Calculated properties

r²SCAN predicts that P on Si's site near the interface of SiO2 on the polar faces of 4H-SiC (1.4 Å into the 4H-SiC from interface 2, the C face, (000-1), of 4H-SiC against SiO2, at a site bonded to 4 C) (remark: one site in one model; shallow levels aren't counted) has a lowest-energy charge state throughout the 4H-SiC gap of 1 e.